Computed values

1. non-crystalline HfO$_{2}$ carrying 6.7 fluorine atoms per nm² of surface, F atom (bonded to 4 Hf of the surface) of reacted NF3 (split into NO (with O from the slab, with no bond to the surface) and 3 × F (on Hf)), surface coverage 0.84 nm⁻²: r2SCAN+rVV10 (remark: one small patch, and a learned potential made the glass; the surface is metastable, as it has a lower form; other products may be lower) shortest F–Hf_surf bond distance 2.16 Å, F-Hf bond length to surface (max) 2.72 Å, z − z(top heavy atom of the adsorbate-free surface) -3.5 Å